Within rev-vdW-DF2//r2SCAN+rVV10, the reaction C2H5S* → C2H5* + S* at a full inhibitor layer of diethyl sulfide (bound by Et2S → C2H5S* + C2H5*; 2.2 per nm²) on bare TiN(100) slab (surface cell area 1.78 nm²) (remark: r2SCAN+rVV10 missed its lab check on layers' densities and losses; the products may lie far above their lowest places; the reference surface relaxed to a lower form) is found to have a reaction energy (to the adsorbed products) of 0.79 eV.

Within r2SCAN+rVV10, the reaction Hf(NMe2)4 → HfC8H24N4(H)* (in which the surface's O-H bond parts, with what it took from the surface in brackets; Hf(NMe2)4 = tetrakis(dimethylamido)hafnium) at a full inhibitor layer of 1,2-ethanedithiol (bound by ethanedithiol + OH* → C2H5S2* + H2O; 3.3 per nm²), less one molecule per cell, on amorphous HfO2 surface with an OH density of 6.7 nm⁻² (surface cell area 1.19 nm²) (remark: not checked against measurements; one patch of a glass that a learned potential made) is found to have a reaction energy (from the separated reactants to the adsorbed products) of -1.75 eV.

The reaction O-[C3H9Si]* + Si(OH)(OtBu)3 → O-Si(OtBu)3* + [C3H9Si]OH (Si(OH)(OtBu)3 = tris(tert-butoxy)(hydroxy)silane) at a full inhibitor layer of (dimethylamino)trimethylsilane (bound by SiMe3(NMe2) + H* → SiC3H9* + C2H7N; 2.8 per nm²), less one molecule per cell, on amorphous SiO2 with 4.1 OH per nm² (1.45 nm² cell) was studied in HSE06-D3(BJ)//r2SCAN+rVV10 (remark: not checked against measurements; one patch of a glass that a learned potential made; the slab has a lower form), where its reaction energy (from the separated reactants to the adsorbed products) equals 0.15 eV and its reaction energy (from the separated reactants to the separated products) equals 0.46 eV.

Within r2SCAN+rVV10, the reaction O-[C6H11]* + HfCl4 → O-HfCl3* + [C6H11]Cl at a full inhibitor layer of 3-hexyne (bound by hexyne + H* → C6H11*; 2.7 per nm²) on amorphous WO3 with 4.1 OH per nm² (a model of tungsten's native oxide) (1.46 nm² cell) (remark: not checked against measurements; one patch of a glass that a learned potential made) is found to have a reaction energy (from the separated reactants to the adsorbed products) of -0.07 eV.

The reaction Ru(EtCp)* + H2 → RuH* + EtCpH on amorphous Al2O3 (7.2 OH per nm²) after chemisorption of (ethylcyclopentadienyl)(pyrrolyl)ruthenium as O-Ru(EtCp)* at O-H* sites with release of pyrrole (surface cell area 1.11 nm²) was studied in optB88-vdW//r2SCAN+rVV10 (remark: not checked against measurements; one patch of a glass that a learned potential made; the precursor's own reaction is doubtful; the reference surface relaxed to a lower form; the slab has a lower form), where its reaction energy (from the separated reactants to the separated products) equals 3.87 eV and its reaction energy (from the separated reactants to the separated products, with the surface annealed) equals 3.25 eV.

Within optB88-vdW//r2SCAN+rVV10, the reaction WF6 → WF5* + F* at a full inhibitor layer of acetylacetone (enol) (bound by Hacac → C5H7O2* + ½ H2; 2.7 per nm²) on bare W(110) (1.48 nm² cell) (remark: not checked against measurements; the inhibitors move aside, over an unknown barrier) is found to have a reaction energy (from the separated reactants to the adsorbed products) of 0.66 eV.

Within r2SCAN+rVV10, the reaction N-H* + Ru(EtCp)(NC4H4) → N-Ru(EtCp)* + pyrrole (Ru(EtCp)(NC4H4) = (ethylcyclopentadienyl)(pyrrolyl)ruthenium) on amorphous Si3N4, surface groups: 4.3 NH2/nm² + 4.3 NH/nm² (surface cell area 1.16 nm²) (remark: not checked against measurements; its edge-sharing tetrahedra may be unusually reactive; one patch of a glass that a learned potential made; the slab has a lower form) is found to have a reaction energy (from the separated reactants to the separated products, with the surface annealed) of 0.75 eV.

Within optB88-vdW//r2SCAN+rVV10, the reaction Mo(cht)(CO)2* + H2 → Mo(cht)(CO)(H2)* + CO on amorphous MoO3 with 4.1 OH per nm² (a model of molybdenum's native oxide), carrying the product of Mo(cht)(CO)3 → Mo(cht)(CO)2* + CO (surface cell area 1.46 nm²) (remark: not checked against measurements; one patch of a glass that a learned potential made; the precursor's own reaction is doubtful) is found to have a reaction energy (from the separated reactants to the separated products) of 1.06 eV.

Within r2SCAN+rVV10, the reaction O-H* + Hf(NMe2)4 → O-Hf(NMe2)3* + HNMe2 (Hf(NMe2)4 = tetrakis(dimethylamido)hafnium) at a full inhibitor layer of bis(dimethylamino)dimethylsilane (bound by SiMe2(NMe2)2 + H* → SiC4H12N* + C2H7N; 2.8 per nm²), less one molecule per cell, on wurtzite CoO(0001) with 5.7 bridging OH per nm² (a model of cobalt's native oxide) (1.40 nm² cell) (remark: not checked against measurements) is found to have a reaction energy (from the separated reactants to the adsorbed products) of -0.56 eV and a reaction energy (from the separated reactants to the separated products) of -0.55 eV.

Within rev-vdW-DF2//r2SCAN+rVV10, the reaction MoH2(C5H5)* + H2 → MoH3* + CpH on hydroxylated monoclinic ZrO2(-111), with 4.5 bridging OH per nm², carrying the product of O-H* + MoCp2H2 → O-MoH2(C5H5)* + CpH (surface cell area 1.33 nm²) (remark: not checked against measurements) is found to have a reaction energy (from the separated reactants to the adsorbed products) of 0.17 eV, a reaction energy (from the separated reactants to the separated products) of 1.71 eV and a desorption energy of the gaseous product of 1.54 eV.

The reaction Co(CO)3(NO) → Co(CO)2(NO)* + CO* at a full inhibitor layer of (dimethylamino)trimethylsilane (bound by SiMe3(NMe2) → SiC5H14N* + ½ H2; 1.9 per nm²), less one molecule per cell, on bare (0001) face of ruthenium (surface cell area 1.57 nm²) was studied in optB88-vdW//r2SCAN+rVV10 (remark: not checked against measurements), where its reaction energy (from the separated reactants to the adsorbed products) equals -3.76 eV.

Within optB88-vdW//r2SCAN+rVV10, the reaction Ru(tmm)(CO)3 → Ru(tmm)(CO)2* + CO* (Ru(tmm)(CO)3 = tricarbonyl(trimethylenemethane)ruthenium) at a full inhibitor layer of butyl(dimethylamino)dimethylsilane (bound by SiMe2(nBu)(NMe2) → SiC8H20N* + ½ H2; 1.3 per nm²) on bare (111) face of copper (surface cell area 1.48 nm²) (remark: not checked against measurements; the inhibitors move aside, over an unknown barrier) is found to have a reaction energy (from the separated reactants to the adsorbed products) of -0.64 eV.

Within HSE06-D3(BJ)//r2SCAN+rVV10, the reaction O-H* + Mo(MeCp)(CO)2(NO) → O-Mo(CO)2(NO)* + MeCpH (Mo(MeCp)(CO)2(NO) = dicarbonyl(methylcyclopentadienyl)(nitrosyl)molybdenum) on amorphous Ta2O5 with 4.7 OH per nm² (1.27 nm² cell) (remark: not checked against measurements; one patch of a glass that a learned potential made; the slab has a lower form) is found to have a reaction energy (from the separated reactants to the separated products) of -0.36 eV and a reaction energy (from the separated reactants to the separated products, with the surface annealed) of -0.68 eV.